First-principles data

Within vdW-DF3-opt1, CsBeAs (P4/nmm, no. 129) is found to have a hole conductivity effective mass (directional harmonic mean) of 0.271 m₀, a Hill-averaged shear modulus G_H of 20.39 GPa, a Young's modulus E in the Hill approximation of 47.60 GPa, a ΔE (vs. C2/m phase) of 105.7 meV per atom and a Poisson's ratio (Voigt–Reuss–Hill average) of 0.168.